First-principles data

a single Hf adatom on W(211)
functional: transition-state theory on r²SCAN+rVV10 with PBEsol's prefactor
remark: this method missed its lab check on barriers; the program warned about an electronic state; the slab's magnetism may be an artefact
hop frequency per pathway in the second easiest direction at 25 °C: 1.4e-37 s⁻¹
hop frequency per pathway in the second easiest direction at 100 °C: 1.1e-27 s⁻¹
hop frequency per pathway in the second easiest direction at 250 °C: 2.3e-16 s⁻¹
hop frequency per pathway in the second easiest direction at 400 °C: 4.3e-10 s⁻¹